DFT results

LDA on r²SCAN+rVV10 geometries run on Ru/o-Hf0.5Zr0.5O2/Ru stack in short circuit ((111)-oriented Pca2_1 film, (0001)-oriented metal), 6 cation planes thick, ordered alloy, hcp Ru strained to fit the film, abrupt single-domain model, polarization counted from cubic fluorite, polarized from bottom to top, with one added H atom just under cation plane 3 from the bottom (by its place in the cubic fluorite), one per 45 Å², neutral cell (remark: not checked against measurements) finished: formation energy of the added H (relative to H2 at 0 K, uncorrected) = 0.63 eV